low-density non-crystalline InGaZnO4 (mass density 5.53 g/cm³), O atom (bonded to 1 In, 1 Ga and 1 Zn at 1.89 to 2.14 Å), quenched structure 7, no defects
functional: r2SCAN
remark: such values missed their lab check; a learned potential made the glass
oxygen-17 quadrupolar coupling C_Q: 4.48 MHz
electric field gradient asymmetry parameter: 0.38